Calculated properties

Calculations on orthorhombic CoPt2Ni (Pmmm, no. 47) (+1.5% (100) biaxial strain) with GGA-PBEsol yield a density of states within about 0.2 eV of the Fermi level of 1.179 states/eV per atom, a mean Fermi velocity of 3.132 10⁵ m/s, a spin polarisation near the Fermi level of -51.33 %, a largest spin moment on one atom of 1.912 μB, an energy relative to the unstrained cell of 8.307 meV/atom and a mean in-plane stress, positive in tension of 6.845 GPa.
With GGA-PBEsol, we obtain for tetragonal BiO2 (P4_2/mnm, no. 136) (under 8 GPa pressure) a density of states within about 0.2 eV of the Fermi level of 0.352 states/eV per atom.
Calculations on orthorhombic WTi (Imma, no. 74) (at the lattice parameters of WMo) with r2SCAN meta-GGA yield a density of states within about 0.2 eV of the Fermi level of 1.083 states/eV per atom and a mean Fermi velocity of 3.612 10⁵ m/s.
With AM05, we obtain for orthorhombic AlMoCo2 (Cmmm, no. 65) a density of states within about 0.2 eV of the Fermi level of 0.799 states/eV per atom and a mean Fermi velocity of 2.742 10⁵ m/s.
With GGA-PBE, we obtain for rhombohedral Mn2Co4TlGa (R-3m, no. 166) a density of states within about 0.2 eV of the Fermi level of 0.766 states/eV per atom, a spin polarisation near the Fermi level of 37.78 % and a largest spin moment on one atom of 2.801 μB.
With PW91, we obtain for orthorhombic TaTi3Si4 (Pmmm, no. 47) (under uniaxial strain of -1% in the [001] direction) a density of states within about 0.2 eV of the Fermi level of 0.585 states/eV per atom.
With GGA-PBE, we obtain for a two-dimensional structure of TaS2 (in-plane εxx = εyy = +2%) a density of states within about 0.2 eV of the Fermi level of 0.801 states/eV per atom, an energy relative to the unstrained cell of 12.21 meV/atom and a mean in-plane stress, positive in tension of 2.903 N/m.
Calculations on cubic CoFe (Pm-3m, no. 221) with GGA-PBEsol (remark: doubtful) yield a density of states within about 0.2 eV of the Fermi level of 3.310 states/eV per atom and a mean Fermi velocity of 1.642 10⁵ m/s.
Calculations on tetragonal Nd2SbO2 (I4/mmm, no. 139) (+2% biaxial strain in (110), no Poisson relaxation) with GGA-PBE (remark: doubtful) yield a density of states within about 0.2 eV of the Fermi level of 1.877 states/eV per atom.
With WC, we obtain for rocksalt SnSb (Fm-3m, no. 225) (+3% (001) biaxial strain) a density of states within about 0.2 eV of the Fermi level of 0.515 states/eV per atom, a mean Fermi velocity of 12.26 10⁵ m/s, an energy relative to the unstrained cell of 22.14 meV/atom and a mean in-plane stress, positive in tension of 3.827 GPa.
Calculations on trigonal ordered W0.25Mo0.75N (P-3m1, no. 164) (under uniaxial strain of -2.25% in the [0001] direction) with rSCAN yield a density of states within about 0.2 eV of the Fermi level of 0.356 states/eV per atom.
With GGA-PBEsol, we obtain for fcc Pt a density of states within about 0.2 eV of the Fermi level of 1.768 states/eV per atom, a mean Fermi velocity of 4.291 10⁵ m/s, a shear modulus (Hill average) of 69.67 GPa, a Young's modulus (Hill average) of 193.2 GPa, an elastic constant C11 of 350.4 GPa and an elastic constant C12 of 250.3 GPa. In experiments on it, the shear modulus is 60.8 GPa (293 K), the Young's modulus is 173 GPa (293 K, 99.9% Pt), the C11 is 347 GPa (fcc) and the C12 is 250.7 GPa (cubic, single crystal).